Computed values

pristine W(110), reaction C6H9* + H2 → BuCCH + H* at a full inhibitor layer of 1-hexyne (bound by BuCCH → C6H9* + ½ H2; 5.4 per nm²), 10 Pa gas pressure, 1.48 nm² cell by transition-state theory on r2SCAN+rVV10 (remark: this method missed its lab check on layers' densities and losses; a barrierless path may exist; a higher saddle may lie on the way; a lower path may exist; the saddle may be that of another motion) → Arrhenius activation energy of the reaction from the adsorbed state at 250 °C 0.44 eV, log₁₀ of the Arrhenius prefactor for the surface reaction starting from the adsorbed state, in s⁻¹, at 250 °C 11.7, log10(k/s⁻¹) from the adsorbed state at 250 °C 7.4, log10 of the reverse rate constant in s⁻¹ at 250 °C -3.3, log10 of the reaction probability at 250 °C -23.1
amorphous SiO2 with 4.1×10¹⁴ OH/cm², reaction O-H* + HfCl4 → O-HfCl3* + HCl at a full inhibitor layer of (tert-butyl)(dimethylamino)dimethylsilane (bound by SiMe2(tBu)(NMe2) + H* → SiC6H15* + C2H7N; 2.1 per nm²), 10 Pa gas pressure, 1.45 nm² cell by transition-state theory on optB88-vdW//r2SCAN+rVV10 (remark: not checked against measurements; one patch of a glass that a learned potential made; the slab has a lower form; with estimated vibrations) → Arrhenius activation energy of the reaction from the adsorbed state at 250 °C 0.79 eV, log10(k/s⁻¹) from the adsorbed state at 250 °C 5.5, log10 of the reverse rate constant in s⁻¹ at 250 °C 11.3, log10 of the reaction probability at 250 °C -3.8
OH-terminated wurtzite ZnO(0001) with a bridging hydroxyl density of 5.6 nm⁻², reaction Mo(CO)6 → MoC6O6* (in which the surface's O-H bond parts), 10 Pa gas pressure, 1.08 nm² cell by transition-state theory on r2SCAN+rVV10 (remark: this method missed its lab check on sticking probabilities; the polar slab has an unscreened field) → Arrhenius activation energy of the reaction from the adsorbed state at 250 °C 0.27 eV, log₁₀ of the Arrhenius prefactor for the surface reaction starting from the adsorbed state, in s⁻¹, at 250 °C 12.0, log10(k/s⁻¹) from the adsorbed state at 250 °C 9.4, log10 of the reverse rate constant in s⁻¹ at 250 °C 3.1, log10 of the one-way (forward) rate per site in s⁻¹ at 250 °C, with no reverse reaction 1.2
amorphous Al2O3 with 7.2×10¹⁴ OH/cm², reaction MoCl5 → MoCl5* (between the inhibitors) at a full inhibitor layer of bis(dimethylamino)dimethylsilane (bound by SiMe2(NMe2)2 + H* → SiC4H12N* + C2H7N; 1.8 per nm²), 10 Pa gas pressure, 1.11 nm² cell by transition-state theory on HSE06-D3(BJ)//r2SCAN+rVV10 (remark: not checked against measurements; from a constrained structure, not a true saddle; its electronic state is in doubt; one patch of a glass that a learned potential made; the slab has a lower form; the top may be a constrained point on the way into the layer; with estimated vibrations) → Arrhenius activation energy of the reaction from the adsorbed state at 400 °C 0.19 eV, log10 of the reverse rate constant in s⁻¹ at 400 °C 0.6, log10 of the one-way (forward) rate per site in s⁻¹ at 400 °C, with no reverse reaction 2.1